Computed values

P4/mmm TiAl(110) on F-43m TiNiSn(110) by r²SCAN+rVV10 with HSE06 band edges (remark: this method failed a lab check: a barrier's change between two metals on one substrate) => electron barrier 0.0359 eV, hole barrier 0.559 eV
Fm-3m ScS(100) on Cmcm InVO4(001) by r²SCAN+rVV10 with HSE06 band edges (remark: this method failed a lab check: a barrier's change between two metals on one substrate) => electron barrier 0.451 eV, hole barrier 4.20 eV
tetragonal In(101) contact on hexagonal WS<sub>2</sub>(0001) by r²SCAN+rVV10 with HSE06 band edges (remark: this method failed a lab check: a barrier's change between two metals on one substrate) => electron barrier 0.408 eV, hole barrier 1.10 eV
cubic Pb(110) contact on cubic KZnF<sub>3</sub>(110) by r²SCAN+rVV10 with HSE06 band edges (remark: this method failed a lab check: a barrier's change between two metals on one substrate) => electron barrier 1.21 eV, hole barrier 5.17 eV
cubic Ag(100) contact on cubic BP(100) by r²SCAN+rVV10 with HSE06 band edges (remark: this method failed a lab check: a barrier's change between two metals on one substrate) => electron barrier 1.26 eV, hole barrier 0.690 eV
orthorhombic PtSi(100) contact on tetragonal ZrO<sub>2</sub>(001) by r²SCAN+rVV10 with HSE06 band edges (remark: this method failed a lab check: a barrier's change between two metals on one substrate) => electron barrier 1.16 eV, hole barrier 4.53 eV
cubic Pb(100) contact on cubic ZnS(100) by r²SCAN+rVV10 with HSE06 band edges (remark: this method failed a lab check: a barrier's change between two metals on one substrate) => electron barrier 1.72 eV, hole barrier 1.69 eV
I4/mmm TiAl3(101) on R3m GeTe(11-20) by r²SCAN+rVV10 with HSE06 band edges (remark: this method failed a lab check: a barrier's change between two metals on one substrate) => electron barrier 0.412 eV
rhombohedral PtCoO<sub>2</sub>(0001) contact on rhombohedral NaInS<sub>2</sub>(10-14) by r²SCAN+rVV10 with HSE06 band edges (remark: this method failed a lab check: a barrier's change between two metals on one substrate) => electron barrier 0.112 eV, hole barrier 2.69 eV
hexagonal NbN(10-10) contact on cubic MgSe(100) by r²SCAN+rVV10 with HSE06 band edges (remark: this method failed a lab check: a barrier's change between two metals on one substrate) => electron barrier 2.40 eV, hole barrier 0.136 eV
KCl(001)/Bi(0001) interface by r²SCAN+rVV10 with HSE06 band edges => electron barrier 3.14 eV
BaO-terminated BaZrO<sub>3</sub>(001)/AgMg(110) interface by r²SCAN+rVV10 with HSE06 band edges => electron barrier 1.33 eV